Simulation summary

NiIr2O6 in P42/mnm by Meep, on r2SCAN → ER of the wire-grid polarizer (WGP) at 193 nm 31.4 dB, TM transmittance of the wire-grid polarizer at 193 nm 27 %
CuAuGaAlTe4 in I-4, temperature: 300 by DFT-r2SCAN → c-axis κ_lat at 300 K from first-principles Boltzmann transport (r²SCAN) 1.16 W/mK
half-Heusler TiNiSi by DFT-r2SCAN → ΔHf -0.82 eV/atom
PbZrTiSnO₆ in R3m, #160 by r2SCAN, static, by perturbation theory → static second-harmonic d coefficient for like polarizations in the most favorable direction 18.46 pm/V, static powder SHG coefficient 11.06 pm/V